DFT results

* Al3TaW2 (space group Cmmm, No. 65): optB88-vdW density of states N(E) averaged over approximately EF ± 0.2 eV 0.521 states/eV per atom
* AuPt6Sb (space group Fm-3m, No. 225): AM05 density of states N(E) averaged over approximately EF ± 0.2 eV 0.879 states/eV per atom
* GaHfS (space group P4/nmm, No. 129): r²SCAN-L density of states N(E) averaged over approximately EF ± 0.2 eV 0.365 states/eV per atom
* GaAg2Sr (space group R-3m, No. 166), +0.8% axial strain in the [1-100] direction: r2SCAN density of states N(E) averaged over approximately EF ± 0.2 eV 0.469 states/eV per atom, mean Fermi velocity ⟨vF⟩ 7.036 10⁵ m/s, E_strain 0.322 meV atom⁻¹, uniaxial stress (tension positive) 0.624 GPa
* InZn2Y3 (space group P4/mmm, No. 123): rev-vdW-DF2 density of states N(E) averaged over approximately EF ± 0.2 eV 0.893 states/eV per atom
* Pd4Mo (space group R-3m, No. 166), -1.5% biaxial strain parallel to (0001): rSCAN density of states N(E) averaged over approximately EF ± 0.2 eV 1.247 states/eV per atom
* CaRhSi3 (space group I4mm): rSCAN density of states N(E) averaged over approximately EF ± 0.2 eV 0.367 states/eV per atom
* Nb3TiCN3 (space group Pm-3m, No. 221): LDA (remark: doubtful) density of states N(E) averaged over approximately EF ± 0.2 eV 0.484 states/eV per atom
* AuSc3 (space group Pm-3n, No. 223): OFR2 density of states N(E) averaged over approximately EF ± 0.2 eV 1.178 states/eV per atom
* SnGa5 (space group Cmmm, No. 65): r2SCAN density of states N(E) averaged over approximately EF ± 0.2 eV 0.415 states/eV per atom
* Mg2Cu3Ni (space group P-3m1, No. 164), at the lattice parameters of NiCu3Al2: rev-vdW-DF2 density of states N(E) averaged over approximately EF ± 0.2 eV 0.482 states/eV per atom
* NbCrC2 (space group Pmm2, No. 25): MS-PBEl density of states N(E) averaged over approximately EF ± 0.2 eV 0.748 states/eV per atom, mean Fermi velocity ⟨vF⟩ 2.714 10⁵ m/s
* ZnCuPtSr (space group R3m, No. 160), +2.4% [1-100] uniaxial strain, lateral dimensions fixed: HSE06 density of states N(E) averaged over approximately EF ± 0.2 eV 0.358 states/eV per atom, mean Fermi velocity ⟨vF⟩ 7.219 10⁵ m/s, E_strain 4.563 meV atom⁻¹, uniaxial stress (tension positive) 2.743 GPa
* In3N2P (space group I-4m2, No. 119): r²SCAN+D3(BJ) density of states N(E) averaged over approximately EF ± 0.2 eV 0.122 states/eV per atom
* AgPdEr2 (space group P4/mmm, No. 123): PBEsol density of states N(E) averaged over approximately EF ± 0.2 eV 3.669 states/eV per atom, mean Fermi velocity ⟨vF⟩ 0.998 10⁵ m/s, spin polarisation near the Fermi level -82.51 %, maximum site-projected spin moment 2.504 μ_B
* ordered InP0.5Sb0.5 (space group R3m, No. 160), external pressure of 3 GPa: LDA density of states N(E) averaged over approximately EF ± 0.2 eV 0.044 states/eV per atom